Simulation summary

Crystal; Case; Method; Remark; Result
amorphous In-Ga-O with In:Ga = 1:5; "O atom (bonded to 3 Ga; 3.40 Å from the defect) at an O vacancy (charge 0; the missing O was bonded to 3 Ga; nearest metals Ga at 1.4 Å, Ga at 1.7 Å, Ga at 2.1 Å, Ga at 3.1 Å and Ga at 3.6 Å)"; DFT-r2SCAN; "not checked against measurements; a learned potential made the glass; with the core hole its sign may differ"; "initial-state O 1s core-level shift (CLS) from the mean O binding energy in the defect-free film 0.19 eV; change in the atom's initial-state O 1s binding energy on introducing the defect 0.12 eV"
amorphous 3:2:1 indium-gallium-zinc oxide; "O atom (of a hydroxyl; neighbours Zn at 2.00 Å (which has 4 O), In at 2.26 Å (5 O), In at 2.34 Å (6 O); H at 0.980 Å; 0.98 Å from the defect) at interstitial H (charge -1; as a hydroxyl; nearest metals In at 2.4 Å, Zn at 2.4 Å, In at 2.5 Å, Ga at 2.6 Å and In at 3.1 Å)"; DFT-r2SCAN; "not checked against measurements; a learned potential made the glass; metals trap two of the electrons, and in HSE06 such forms are almost never as stable as charge +1; without the cell's charged background, about 0.2 eV higher per unit of positive charge; with the core hole its sign may differ"; "initial-state O 1s core-level shift (CLS) from the mean O binding energy in the defect-free film 0.63 eV; change in the atom's initial-state O 1s binding energy on introducing the defect 1.43 eV"
amorphous 1:4:1 indium-gallium-zinc oxide; "O atom (bonded to 1 In and 3 Ga; 2.83 Å from the defect) at interstitial H (charge -1; as H on metal; nearest metals Ga at 1.7 Å, Zn at 1.8 Å, Ga at 2.8 Å, Ga at 3.0 Å and Ga at 3.1 Å)"; DFT-r2SCAN; "not checked against measurements; a learned potential made the glass; usually not the lowest form at this charge; without the cell's charged background, about 0.2 eV higher per unit of positive charge; with the core hole its sign may differ"; "initial-state O 1s core-level shift (CLS) from the mean O binding energy in the defect-free film -0.41 eV; change in the atom's initial-state O 1s binding energy on introducing the defect -0.18 eV"
amorphous 1:2:1 indium-gallium-zinc oxide; O atom (neighbours Ga at 1.84 Å (which has 4 O), Ga at 1.90 Å (5 O), In at 2.39 Å (5 O)), quenched sample no. 6, free of defects; DFT-r2SCAN; "not checked against measurements; a learned potential made the glass"; initial-state O 1s core-level shift (CLS) from the mean O binding energy in the defect-free film -0.12 eV
amorphous In-Zn-O with In:Zn = 2:1; "O atom (bonded to 2 In and 2 Zn; 2.81 Å from the defect) at an O vacancy holding two H (charge 0; as two H on metals; the missing O was bonded to 2 In and 2 Zn; nearest metals Zn at 2.1 Å, In at 2.3 Å, In at 2.5 Å, In at 3.0 Å and Zn at 3.3 Å)"; DFT-r2SCAN; "not checked against measurements; a learned potential made the glass; includes a lasting rearrangement of the glass; with the core hole its sign may differ"; "initial-state O 1s core-level shift (CLS) from the mean O binding energy in the defect-free film 0.27 eV; change in the atom's initial-state O 1s binding energy on introducing the defect 0.33 eV"
amorphous In-Zn oxide (In:Zn = 1:5); "O atom (bonded to 1 In and 3 Zn; 2.67 Å from the defect) at interstitial H (charge -1; as H on metal; nearest metals Zn at 1.6 Å, Zn at 1.8 Å, Zn at 2.2 Å, Zn at 3.3 Å and Zn at 3.3 Å)"; DFT-r2SCAN; "not checked against measurements; a learned potential made the glass; usually not the lowest form at this charge; includes a lasting rearrangement of the glass; without the cell's charged background, about 0.2 eV higher per unit of positive charge; with the core hole its sign may differ"; "initial-state O 1s core-level shift (CLS) from the mean O binding energy in the defect-free film -0.15 eV; change in the atom's initial-state O 1s binding energy on introducing the defect -0.24 eV"
amorphous 1:3:6 indium-gallium-zinc oxide; O atom (neighbours Ga at 1.80 Å (which has 4 O), Zn at 1.94 Å (4 O), Zn at 1.99 Å (4 O)), quenched sample no. 7, free of defects; DFT-r2SCAN; "not checked against measurements; a learned potential made the glass"; initial-state O 1s core-level shift (CLS) from the mean O binding energy in the defect-free film -0.44 eV
amorphous In-Zn-O with In:Zn = 1:1; "O atom (bonded to 2 In and 2 Zn; 3.98 Å from the defect) at interstitial H (charge -1; as H on metal; nearest metals In at 1.8 Å, Zn at 2.6 Å, In at 3.1 Å, Zn at 3.1 Å and Zn at 3.1 Å)"; DFT-r2SCAN; "not checked against measurements; a learned potential made the glass; usually not the lowest form at this charge; without the cell's charged background, about 0.2 eV higher per unit of positive charge; with the core hole its sign may differ"; "initial-state O 1s core-level shift (CLS) from the mean O binding energy in the defect-free film 0.04 eV; change in the atom's initial-state O 1s binding energy on introducing the defect 0.00 eV"
amorphous Ga-Zn-O with Ga:Zn = 1:5; "O atom (bonded to 1 Ga and 3 Zn; 3.87 Å from the defect) at an O vacancy with one H 2.6 Å away (charge -1; as H on metal; the missing O was bonded to 1 Ga and 2 Zn; the metals nearest to the vacant site are Zn at 1.4 Å, Zn at 1.5 Å, Zn at 1.8 Å, Ga at 2.5 Å and Zn at 2.9 Å)"; DFT-r2SCAN; "not checked against measurements; a learned potential made the glass; it may ionize in a larger cell; metals trap two of the electrons, and in HSE06 such forms are almost never as stable as charge +1; without the cell's charged background, about 0.2 eV higher per unit of positive charge; with the core hole its sign may differ"; "initial-state O 1s core-level shift (CLS) from the mean O binding energy in the defect-free film -0.09 eV; change in the atom's initial-state O 1s binding energy on introducing the defect -0.23 eV"
amorphous InGaZnO₄; "O atom (bonded to 3 In; 2.90 Å from the defect) at an O vacancy holding one H (charge -1; as H on metal; the missing O was bonded to 3 In and 1 Zn; nearest metals In at 1.7 Å, Zn at 1.7 Å, In at 2.1 Å, In at 2.5 Å and Ga at 3.6 Å)"; DFT-r2SCAN; "not checked against measurements; a learned potential made the glass; it may ionize in a larger cell; metals trap two of the electrons, and in HSE06 such forms are almost never as stable as charge +1; without the cell's charged background, about 0.2 eV higher per unit of positive charge; with the core hole its sign may differ"; "initial-state O 1s core-level shift (CLS) from the mean O binding energy in the defect-free film -0.67 eV; change in the atom's initial-state O 1s binding energy on introducing the defect 0.05 eV"
amorphous Ga-Zn-O with Ga:Zn = 1:1; "O atom (bonded to 1 Ga and 3 Zn; 3.32 Å from the defect) at an O vacancy holding one H (charge -1; as H on metal; the missing O was bonded to 2 Ga and 1 Zn; nearest metals Zn at 1.7 Å, Ga at 1.9 Å, Zn at 2.5 Å, Zn at 3.0 Å and Ga at 3.1 Å)"; DFT-r2SCAN; "not checked against measurements; a learned potential made the glass; metals trap two of the electrons; includes a lasting rearrangement of the glass; without the cell's charged background, about 0.2 eV higher per unit of positive charge; with the core hole its sign may differ"; "initial-state O 1s core-level shift (CLS) from the mean O binding energy in the defect-free film 0.27 eV; change in the atom's initial-state O 1s binding energy on introducing the defect 0.19 eV"
amorphous 3:1:1 indium-gallium-zinc oxide; "O atom (bonded to 2 In and 2 Zn; 2.65 Å from the defect) at an O vacancy holding two H (charge +2; as one H on metal and a hydroxyl; the missing O was bonded to 3 In and 1 Zn; nearest metals In at 2.1 Å, In at 2.2 Å, Zn at 2.7 Å, In at 2.7 Å and Zn at 2.9 Å)"; DFT-r2SCAN; "not checked against measurements; a learned potential made the glass; without the cell's charged background, about 0.2 eV higher per unit of positive charge; with the core hole its sign may differ"; "initial-state O 1s core-level shift (CLS) from the mean O binding energy in the defect-free film 0.63 eV; change in the atom's initial-state O 1s binding energy on introducing the defect 0.28 eV"
amorphous Ga-Zn-O with Ga:Zn = 2:1; O atom (neighbours Ga at 1.86 Å (which has 4 O), Ga at 1.89 Å (4 O), Ga at 1.90 Å (4 O)), quenched sample no. 8, free of defects; DFT-r2SCAN; "not checked against measurements; a learned potential made the glass"; initial-state O 1s core-level shift (CLS) from the mean O binding energy in the defect-free film 0.42 eV
amorphous 2:3:1 indium-gallium-zinc oxide; "O atom (bonded to 2 In and 1 Ga; 2.80 Å from the defect) at an O vacancy holding one H (charge +1; as H on metal; the missing O was bonded to 1 In, 1 Ga and 2 Zn; nearest metals Zn at 1.9 Å, Zn at 2.0 Å, Ga at 2.1 Å, In at 2.4 Å and In at 3.3 Å)"; DFT-r2SCAN; "not checked against measurements; a learned potential made the glass; without the cell's charged background, about 0.2 eV higher per unit of positive charge; with the core hole its sign may differ"; "initial-state O 1s core-level shift (CLS) from the mean O binding energy in the defect-free film -0.22 eV; change in the atom's initial-state O 1s binding energy on introducing the defect 0.16 eV"
amorphous In-Ga-O with In:Ga = 1:2; "O atom (bonded to 1 In and 2 Ga; 3.22 Å from the defect) at interstitial H (charge -1; as a hydroxyl; nearest metals Ga at 2.4 Å, Ga at 2.5 Å, Ga at 2.7 Å, Ga at 2.8 Å and In at 3.2 Å)"; DFT-r2SCAN; "not checked against measurements; a learned potential made the glass; it may ionize in a larger cell; metals trap two of the electrons, and in HSE06 such forms are almost never as stable as charge +1; without the cell's charged background, about 0.2 eV higher per unit of positive charge; with the core hole its sign may differ"; "initial-state O 1s core-level shift (CLS) from the mean O binding energy in the defect-free film -0.20 eV; change in the atom's initial-state O 1s binding energy on introducing the defect 0.02 eV"
amorphous In-Ga-O with In:Ga = 2:1; "O atom (bonded to 4 In; 3.37 Å from the defect) at an O vacancy (charge +2; the missing O was bonded to 2 In and 1 Ga; nearest metals Ga at 2.0 Å, In at 2.3 Å, In at 2.6 Å, Ga at 2.9 Å and Ga at 3.7 Å)"; DFT-r2SCAN; "not checked against measurements; a learned potential made the glass; without the cell's charged background, about 0.2 eV higher per unit of positive charge; with the core hole its sign may differ"; "initial-state O 1s core-level shift (CLS) from the mean O binding energy in the defect-free film 0.47 eV; change in the atom's initial-state O 1s binding energy on introducing the defect 0.26 eV"
amorphous 5:1:6 indium-gallium-zinc oxide; "O atom (bonded to 2 In and 1 Zn; 3.06 Å from the defect) at an O vacancy holding two H (charge +2; as one H on metal and a hydroxyl; the missing O was bonded to 2 In and 1 Ga; nearest metals Ga at 1.8 Å, In at 2.3 Å, In at 2.4 Å, Zn at 3.4 Å and Zn at 3.7 Å)"; DFT-r2SCAN; "not checked against measurements; a learned potential made the glass; without the cell's charged background, about 0.2 eV higher per unit of positive charge; with the core hole its sign may differ"; "initial-state O 1s core-level shift (CLS) from the mean O binding energy in the defect-free film 0.53 eV; change in the atom's initial-state O 1s binding energy on introducing the defect 0.11 eV"
amorphous 2:1:2 indium-gallium-zinc oxide; "O atom (bonded to 2 In and 2 Zn; 2.67 Å from the defect) at an O vacancy holding two H (charge +2; as one H on metal and a hydroxyl; the missing O was bonded to 2 In and 1 Zn; nearest metals In at 1.8 Å, Zn at 2.5 Å, Zn at 2.7 Å, In at 2.8 Å and Zn at 3.2 Å)"; DFT-r2SCAN; "not checked against measurements; a learned potential made the glass; the structure isn't a minimum in HSE06; includes a lasting rearrangement of the glass; without the cell's charged background, about 0.2 eV higher per unit of positive charge; with the core hole its sign may differ"; "initial-state O 1s core-level shift (CLS) from the mean O binding energy in the defect-free film 0.23 eV; change in the atom's initial-state O 1s binding energy on introducing the defect 0.39 eV"
amorphous Ga-Zn-O with Ga:Zn = 1:2; "O atom (bonded to 1 Ga and 3 Zn; 2.76 Å from the defect) at interstitial H (charge +1; as a hydroxyl; nearest metals Ga at 2.4 Å, Zn at 2.5 Å, Zn at 2.6 Å, Zn at 2.8 Å and Ga at 2.9 Å)"; DFT-r2SCAN; "not checked against measurements; a learned potential made the glass; includes a lasting rearrangement of the glass; without the cell's charged background, about 0.2 eV higher per unit of positive charge; with the core hole its sign may differ"; "initial-state O 1s core-level shift (CLS) from the mean O binding energy in the defect-free film -0.12 eV; change in the atom's initial-state O 1s binding energy on introducing the defect -0.23 eV"
amorphous In-Zn-O with In:Zn = 5:1; "O atom (bonded to 3 In; 2.69 Å from the defect) at interstitial H (charge +1; as a hydroxyl; nearest metals In at 2.6 Å, In at 2.7 Å, In at 2.8 Å, In at 2.9 Å and In at 3.1 Å)"; DFT-r2SCAN; "not checked against measurements; a learned potential made the glass; without the cell's charged background, about 0.2 eV higher per unit of positive charge; with the core hole its sign may differ"; "initial-state O 1s core-level shift (CLS) from the mean O binding energy in the defect-free film -0.44 eV; change in the atom's initial-state O 1s binding energy on introducing the defect 0.00 eV"
amorphous 1:3:2 indium-gallium-zinc oxide; "O atom (bonded to 1 In, 1 Ga and 2 Zn; 3.27 Å from the defect) at an O vacancy holding two H (charge 0; as two H on metals; the missing O was bonded to 1 Ga and 3 Zn; nearest metals Zn at 1.7 Å, Zn at 2.0 Å, Ga at 2.3 Å, Zn at 2.9 Å and Ga at 3.2 Å)"; DFT-r2SCAN; "not checked against measurements; a learned potential made the glass; with the core hole its sign may differ"; "initial-state O 1s core-level shift (CLS) from the mean O binding energy in the defect-free film 0.00 eV; change in the atom's initial-state O 1s binding energy on introducing the defect -0.04 eV"
amorphous 4:1:1 indium-gallium-zinc oxide; "O atom (bonded to 2 In and 1 Ga; 1.58 Å from the defect) at interstitial H (charge -1; as a hydroxyl; nearest metals Ga at 2.5 Å, Ga at 2.5 Å, In at 2.6 Å, In at 2.7 Å and In at 2.8 Å)"; DFT-r2SCAN; "not checked against measurements; a learned potential made the glass; the structure isn't a minimum in HSE06; metals trap two of the electrons, and in HSE06 such forms are almost never as stable as charge +1; without the cell's charged background, about 0.2 eV higher per unit of positive charge; with the core hole its sign may differ"; "initial-state O 1s core-level shift (CLS) from the mean O binding energy in the defect-free film 0.18 eV; change in the atom's initial-state O 1s binding energy on introducing the defect 0.27 eV"
amorphous 1:1:2 indium-gallium-zinc oxide; "O atom (bonded to 1 In, 1 Ga and 1 Zn; 3.89 Å from the defect) at an O vacancy (charge +2; the missing O was bonded to 1 In, 1 Ga and 1 Zn; nearest metals In at 2.2 Å, Ga at 2.3 Å, Zn at 2.4 Å, Zn at 3.2 Å and Zn at 3.3 Å)"; DFT-r2SCAN; "not checked against measurements; a learned potential made the glass; without the cell's charged background, about 0.2 eV higher per unit of positive charge; with the core hole its sign may differ"; "initial-state O 1s core-level shift (CLS) from the mean O binding energy in the defect-free film -0.26 eV; change in the atom's initial-state O 1s binding energy on introducing the defect -0.01 eV"
amorphous In-Ga-O with In:Ga = 1:1; "O atom (bonded to 2 In and 1 Ga; 2.75 Å from the defect) at an O vacancy holding one H (charge +1; as H on metal; the missing O was bonded to 3 In and 1 Ga; nearest metals In at 2.0 Å, In at 2.1 Å, Ga at 2.4 Å, In at 2.6 Å and In at 3.8 Å)"; DFT-r2SCAN; "not checked against measurements; a learned potential made the glass; without the cell's charged background, about 0.2 eV higher per unit of positive charge; with the core hole its sign may differ"; "initial-state O 1s core-level shift (CLS) from the mean O binding energy in the defect-free film 0.36 eV; change in the atom's initial-state O 1s binding energy on introducing the defect 0.17 eV"
amorphous 1:1:4 indium-gallium-zinc oxide; "O atom (bonded to 4 Zn; 2.21 Å from the defect) at an O vacancy (charge +2; the missing O was bonded to 1 In and 2 Zn; nearest metals Zn at 1.9 Å, Zn at 2.2 Å, Zn at 2.6 Å, In at 3.0 Å and In at 3.4 Å)"; DFT-r2SCAN; "not checked against measurements; a learned potential made the glass; without the cell's charged background, about 0.2 eV higher per unit of positive charge; with the core hole its sign may differ"; "initial-state O 1s core-level shift (CLS) from the mean O binding energy in the defect-free film 0.06 eV; change in the atom's initial-state O 1s binding energy on introducing the defect 0.41 eV"
amorphous 2:1:3 indium-gallium-zinc oxide; "O atom (bonded to 1 In, 1 Ga and 2 Zn; 2.97 Å from the defect) at an O vacancy holding one H (charge +1; as H on metal; the missing O was bonded to 2 In and 2 Zn; nearest metals Zn at 2.0 Å, In at 2.1 Å, In at 2.4 Å, Zn at 2.5 Å and Zn at 3.5 Å)"; DFT-r2SCAN; "not checked against measurements; a learned potential made the glass; without the cell's charged background, about 0.2 eV higher per unit of positive charge; with the core hole its sign may differ"; "initial-state O 1s core-level shift (CLS) from the mean O binding energy in the defect-free film 0.74 eV; change in the atom's initial-state O 1s binding energy on introducing the defect 0.06 eV"
amorphous In-Ga-O with In:Ga = 3:1; "O atom (bonded to 3 In and 1 Ga; 3.79 Å from the defect) at interstitial H (charge -1; as H on metal; nearest metals Ga at 1.6 Å, In at 2.3 Å, In at 3.0 Å, Ga at 3.4 Å and In at 3.5 Å)"; DFT-r2SCAN; "not checked against measurements; a learned potential made the glass; usually not the lowest form at this charge; includes a lasting rearrangement of the glass; without the cell's charged background, about 0.2 eV higher per unit of positive charge; with the core hole its sign may differ"; "initial-state O 1s core-level shift (CLS) from the mean O binding energy in the defect-free film 0.40 eV; change in the atom's initial-state O 1s binding energy on introducing the defect 0.04 eV"
amorphous Ga-Zn-O with Ga:Zn = 5:1; "O atom (bonded to 2 Ga and 1 Zn; 2.84 Å from the defect) at interstitial H (charge -1; as H on metal; nearest metals Zn at 1.7 Å, Ga at 1.7 Å, Zn at 2.8 Å, Ga at 3.1 Å and Ga at 3.1 Å)"; DFT-r2SCAN; "not checked against measurements; a learned potential made the glass; usually not the lowest form at this charge; without the cell's charged background, about 0.2 eV higher per unit of positive charge; with the core hole its sign may differ"; "initial-state O 1s core-level shift (CLS) from the mean O binding energy in the defect-free film -0.29 eV; change in the atom's initial-state O 1s binding energy on introducing the defect -0.35 eV"
amorphous In-Zn-O with In:Zn = 1:2; "O atom (bonded to 3 In and 1 Zn; to 2 In and 2 Zn without the defect; 2.63 Å from the defect) at interstitial H (charge -1; as H on metal; nearest metals Zn at 1.9 Å, In at 1.9 Å, Zn at 1.9 Å, Zn at 3.2 Å and Zn at 3.2 Å)"; DFT-r2SCAN; "not checked against measurements; a learned potential made the glass; usually not the lowest form at this charge; includes a lasting rearrangement of the glass; without the cell's charged background, about 0.2 eV higher per unit of positive charge; with the core hole its sign may differ"; "initial-state O 1s core-level shift (CLS) from the mean O binding energy in the defect-free film -0.30 eV; change in the atom's initial-state O 1s binding energy on introducing the defect -0.34 eV"
amorphous In-Ga-Zn oxide (In:Ga:Zn = 10:1:1); "O atom (bonded to 4 In; 2.98 Å from the defect) at an O vacancy with one H 2.3 Å away (charge -1; as H on metal; the missing O was bonded to 3 In; the metals nearest to the vacant site are In at 1.5 Å, In at 1.9 Å, In at 2.3 Å, In at 3.1 Å and In at 3.5 Å)"; DFT-r2SCAN; "not checked against measurements; a learned potential made the glass; it may ionize in a larger cell; metals trap two of the electrons, and in HSE06 such forms are almost never as stable as charge +1; without the cell's charged background, about 0.2 eV higher per unit of positive charge; with the core hole its sign may differ"; "initial-state O 1s core-level shift (CLS) from the mean O binding energy in the defect-free film 0.16 eV; change in the atom's initial-state O 1s binding energy on introducing the defect 0.10 eV"
amorphous In-Ga-Zn oxide (In:Ga:Zn = 5:1:3); "O atom (bonded to 3 In and 1 Zn; 3.38 Å from the defect) at an O vacancy (charge 0; the missing O was bonded to 2 In and 2 Zn; nearest metals Zn at 1.6 Å, Zn at 1.7 Å, In at 2.0 Å, In at 2.3 Å and Ga at 3.3 Å)"; DFT-r2SCAN; "not checked against measurements; a learned potential made the glass; the structure isn't a minimum in HSE06; with the core hole its sign may differ"; "initial-state O 1s core-level shift (CLS) from the mean O binding energy in the defect-free film -0.01 eV; change in the atom's initial-state O 1s binding energy on introducing the defect 0.07 eV"
amorphous In-Zn-O with In:Zn = 1:3; "O atom (bonded to 2 In and 2 Zn; 3.66 Å from the defect) at an O vacancy holding one H (charge +1; as H on metal; the missing O was bonded to 1 In and 3 Zn; nearest metals Zn at 1.7 Å, Zn at 2.2 Å, In at 2.2 Å, Zn at 2.5 Å and Zn at 3.2 Å)"; DFT-r2SCAN; "not checked against measurements; a learned potential made the glass; without the cell's charged background, about 0.2 eV higher per unit of positive charge; with the core hole its sign may differ"; "initial-state O 1s core-level shift (CLS) from the mean O binding energy in the defect-free film 0.45 eV; change in the atom's initial-state O 1s binding energy on introducing the defect 0.14 eV"